First-principles data

Formula, Symmetry, Case, Functional, "Seebeck coefficient (1e+18 cm⁻³ doping, 900 K) [μV K⁻¹]", "Seebeck coefficient (1e+19 cm⁻³ doping, 900 K) [μV K⁻¹]", "Seebeck coefficient (1e+20 cm⁻³ doping, 900 K) [μV K⁻¹]", "Seebeck coefficient (1e+21 cm⁻³ doping, 900 K) [μV K⁻¹]"
ordered CaSe0.75S0.25, #123, positive charge carriers (holes), r²SCAN + SOC, 638, 440, 248, 99